First-principles data

At the GGA-PBEsol level, SrZrFe4Ge4 (strontium zirconium iron germanide) (C2/m) (spins ferromagnetic) shows a magnetic moment per atom of 0.7 μB per atom.